Simulation summary

crystal  case  theory  remark  result
amorphous SiO<sub>2</sub> with a surface OH density of 4.1 nm⁻²  band of the Si-O stretch of OH bonded to Si (mixed with the motion of the slab's own bonds; the lower in wavenumber of 2 such; 4 modes per cell) at the reacting site before the step O-H* + SiMe2(NMe2)2 → O-SiMe(NMe2)2* + CH4, 1.5 nm² supercell  DFT (PBEsol)  not checked against measurements; one small patch, and a learned potential made the glass  infrared intensity (per cell, field normal to the surface) 230 km/mol
otherwise H-passivated (110) surface of Si  band of the antisymmetric Si-Cl stretch of Cl bonded to Si (2 modes per cell) at the reacting site after the step SiCl4(g) → SiCl3* + Cl* (at two bonded surface atoms (bare Si and bare Si)), 1.3 nm² supercell  rev-vdW-DF2  not checked against measurements; the product may have lower forms  infrared intensity (per cell, field normal to the surface) 0.1 km/mol
Mo(110) with 0.5 ML O in threefold hollows, (2×1)  band of the antisymmetric C-H stretch of CH3 bonded to Si (6 modes per cell) at the reacting site after the step SiMe3(NMe2) → SiMe3* + NMe2*, 1.1 nm² supercell  rev-vdW-DF2  not checked against measurements; the product may have lower forms  infrared intensity (per cell, field normal to the surface) 14 km/mol
β-Si3N4(0001) with 6.0 NH2 and 6.0 NH per nm²  band of the Si-N stretch of NH bonded to Hf and Si (one mode per cell) at the reacting site after the step N-Hf(NH2)(NEtMe)2* + NH3 → N-Hf(NH2)2(NEtMe)* + HNEtMe (earlier: Hf(NEtMe)4 binds at N-H and loses NEtMe as HNEtMe, then NH3 replaces the grafted group's NEtMe with NH2, releasing HNEtMe), 1.5 nm² cell  DFT (PBEsol)  not checked against measurements; the product may have lower forms; rough, from few k-points  infrared intensity (per cell, summed over both in-plane directions) 69 km/mol